Calculated properties

Fe5Si3 (P63/mcm) by r2SCAN => N(E) within ~0.4 eV of EF 0.659 states/eV per atom, electron spin polarization in an energy window around EF -59.21 %, maximum site-projected spin moment 2.272 Bohr magnetons; vs experiment: ordered moment 1.05 μB (Mn5Si3 type, for Fe, one of two inequivalent Fe sites)
Pb2SnSe3 (Pmmm) by PBEsol => N(E) within ~0.4 eV of EF 0.398 states/eV per atom